DFT results

## CdZnTe2 in P-4m2, No. 115
r²SCAN+rVV10 results
square root of the per-axis mean-square displacement (MSD) of Cd at 298 K: 0.141 angstrom
square root of the per-axis mean-square displacement (MSD) of Zn at 298 K: 0.135 angstrom
square root of the per-axis mean-square displacement (MSD) of Te at 298 K: 0.118 angstrom

## Zn2MnO4 in P4322
r²SCAN+U results
square root of the per-axis mean-square displacement (MSD) of Zn at 298 K: 0.076 angstrom
square root of the per-axis mean-square displacement (MSD) of Mn at 298 K: 0.057 angstrom
square root of the per-axis mean-square displacement (MSD) of O at 298 K: 0.071 angstrom

## L12 scandium trialuminide
DFT-r2SCAN results
square root of the per-axis mean-square displacement (MSD) of Sc at 298 K: 0.065 angstrom
square root of the per-axis mean-square displacement (MSD) of Al at 298 K: 0.078 angstrom

## Fe(IO3)3 in P63
DFT-r2SCAN results
square root of the per-axis mean-square displacement (MSD) of Fe at 298 K: 0.098 angstrom
square root of the per-axis mean-square displacement (MSD) of I at 298 K: 0.102 angstrom
square root of the per-axis mean-square displacement (MSD) of O at 298 K: 0.126 angstrom

## PbCuP2O7 in P21/c
DFT-r2SCAN results
square root of the per-axis mean-square displacement (MSD) of Pb at 298 K: 0.104 angstrom
square root of the per-axis mean-square displacement (MSD) of Cu at 298 K: 0.086 angstrom
square root of the per-axis mean-square displacement (MSD) of P at 298 K: 0.075 angstrom
square root of the per-axis mean-square displacement (MSD) of O at 298 K: 0.101 angstrom

## Zr6Co23 in Fm-3m
DFT-r2SCAN results
square root of the per-axis mean-square displacement (MSD) of Zr at 298 K: 0.071 angstrom
square root of the per-axis mean-square displacement (MSD) of Co at 298 K: 0.067 angstrom

## Cu2ZnO4 in I4_1/a, No. 88
DFT-r2SCAN results
square root of the per-axis mean-square displacement (MSD) of Cu at 298 K: 0.066 angstrom
square root of the per-axis mean-square displacement (MSD) of Zn at 298 K: 0.082 angstrom
square root of the per-axis mean-square displacement (MSD) of O at 298 K: 0.084 angstrom

## SrTiSi3O9 in P-6c2
DFT-r2SCAN results
square root of the per-axis mean-square displacement (MSD) of Sr at 298 K: 0.110 angstrom
square root of the per-axis mean-square displacement (MSD) of Ti at 298 K: 0.068 angstrom
square root of the per-axis mean-square displacement (MSD) of Si at 298 K: 0.065 angstrom
square root of the per-axis mean-square displacement (MSD) of O at 298 K: 0.091 angstrom

## Sr2BN2F in Pnma, No. 62
DFT-r2SCAN results
square root of the per-axis mean-square displacement (MSD) of Sr at 298 K: 0.095 angstrom
square root of the per-axis mean-square displacement (MSD) of B at 298 K: 0.092 angstrom
square root of the per-axis mean-square displacement (MSD) of N at 298 K: 0.111 angstrom
square root of the per-axis mean-square displacement (MSD) of F at 298 K: 0.108 angstrom

## InGeSe in R-3m
r²SCAN+rVV10 results
square root of the per-axis mean-square displacement (MSD) of In at 298 K: 0.115 angstrom
square root of the per-axis mean-square displacement (MSD) of Ge at 298 K: 0.103 angstrom
square root of the per-axis mean-square displacement (MSD) of Se at 298 K: 0.112 angstrom

## LaHfTaO6 in P-31c
DFT-r2SCAN results
square root of the per-axis mean-square displacement (MSD) of La at 298 K: 0.086 angstrom
square root of the per-axis mean-square displacement (MSD) of Hf at 298 K: 0.072 angstrom
square root of the per-axis mean-square displacement (MSD) of Ta at 298 K: 0.069 angstrom
square root of the per-axis mean-square displacement (MSD) of O at 298 K: 0.088 angstrom

## 2H delafossite silver aluminum oxide
DFT-r2SCAN results
square root of the per-axis mean-square displacement (MSD) of Ag at 298 K: 0.076 angstrom
square root of the per-axis mean-square displacement (MSD) of Al at 298 K: 0.061 angstrom
square root of the per-axis mean-square displacement (MSD) of O at 298 K: 0.066 angstrom

## YCuIn in P-62m
DFT-r2SCAN results
square root of the per-axis mean-square displacement (MSD) of Y at 298 K: 0.086 angstrom
square root of the per-axis mean-square displacement (MSD) of Cu at 298 K: 0.098 angstrom
square root of the per-axis mean-square displacement (MSD) of In at 298 K: 0.088 angstrom

## CrTiMoO6 in P4_2nm, No. 102
r²SCAN+U results
square root of the per-axis mean-square displacement (MSD) of Cr at 298 K: 0.055 angstrom
square root of the per-axis mean-square displacement (MSD) of Ti at 298 K: 0.079 angstrom
square root of the per-axis mean-square displacement (MSD) of Mo at 298 K: 0.063 angstrom
square root of the per-axis mean-square displacement (MSD) of O at 298 K: 0.069 angstrom

## Ba2Zn2SbAsF2 in P4mm, No. 99
DFT-r2SCAN results
square root of the per-axis mean-square displacement (MSD) of Ba at 298 K: 0.105 angstrom
square root of the per-axis mean-square displacement (MSD) of Zn at 298 K: 0.122 angstrom
square root of the per-axis mean-square displacement (MSD) of Sb at 298 K: 0.105 angstrom
square root of the per-axis mean-square displacement (MSD) of As at 298 K: 0.108 angstrom
square root of the per-axis mean-square displacement (MSD) of F at 298 K: 0.117 angstrom

## Ca3MnO4 in C2/m, No. 12
r²SCAN+U results
square root of the per-axis mean-square displacement (MSD) of Ca at 298 K: 0.070 angstrom
square root of the per-axis mean-square displacement (MSD) of Mn at 298 K: 0.089 angstrom
square root of the per-axis mean-square displacement (MSD) of O at 298 K: 0.079 angstrom

## Li2TaO3 in Immm, No. 71
DFT-r2SCAN results
square root of the per-axis mean-square displacement (MSD) of Li at 298 K: 0.106 angstrom
square root of the per-axis mean-square displacement (MSD) of Ta at 298 K: 0.064 angstrom
square root of the per-axis mean-square displacement (MSD) of O at 298 K: 0.075 angstrom

## strontium indate (SrIn2O4) in Pnma, No. 62
DFT-r2SCAN results
square root of the per-axis mean-square displacement (MSD) of Sr at 298 K: 0.073 angstrom
square root of the per-axis mean-square displacement (MSD) of In at 298 K: 0.063 angstrom
square root of the per-axis mean-square displacement (MSD) of O at 298 K: 0.076 angstrom

## LaScSi in I4/mmm, No. 139
DFT-r2SCAN results
square root of the per-axis mean-square displacement (MSD) of La at 298 K: 0.085 angstrom
square root of the per-axis mean-square displacement (MSD) of Sc at 298 K: 0.097 angstrom
square root of the per-axis mean-square displacement (MSD) of Si at 298 K: 0.088 angstrom

## antifluorite potassium selenide
r²SCAN+rVV10 results
square root of the per-axis mean-square displacement (MSD) of K at 298 K: 0.159 angstrom
square root of the per-axis mean-square displacement (MSD) of Se at 298 K: 0.142 angstrom

## LiSr2(CN2)I3 in Fd-3m, No. 227
DFT-r2SCAN results
square root of the per-axis mean-square displacement (MSD) of Li at 298 K: 0.181 angstrom
square root of the per-axis mean-square displacement (MSD) of Sr at 298 K: 0.121 angstrom
square root of the per-axis mean-square displacement (MSD) of C at 298 K: 0.106 angstrom
square root of the per-axis mean-square displacement (MSD) of N at 298 K: 0.118 angstrom
square root of the per-axis mean-square displacement (MSD) of I at 298 K: 0.133 angstrom

## Sr5Cr2N6 in C2/c, No. 15
DFT-r2SCAN results
square root of the per-axis mean-square displacement (MSD) of Sr at 298 K: 0.098 angstrom
square root of the per-axis mean-square displacement (MSD) of Cr at 298 K: 0.071 angstrom
square root of the per-axis mean-square displacement (MSD) of N at 298 K: 0.097 angstrom

## CsPuTeO6 in Imma, No. 74
DFT-r2SCAN results
square root of the per-axis mean-square displacement (MSD) of Cs at 298 K: 0.185 angstrom
square root of the per-axis mean-square displacement (MSD) of Pu at 298 K: 0.063 angstrom
square root of the per-axis mean-square displacement (MSD) of Te at 298 K: 0.064 angstrom
square root of the per-axis mean-square displacement (MSD) of O at 298 K: 0.105 angstrom

## CaAl2Si2-type BaCd2As2 in P-3m1
r²SCAN+rVV10 results
square root of the per-axis mean-square displacement (MSD) of Ba at 298 K: 0.098 angstrom
square root of the per-axis mean-square displacement (MSD) of Cd at 298 K: 0.110 angstrom
square root of the per-axis mean-square displacement (MSD) of As at 298 K: 0.095 angstrom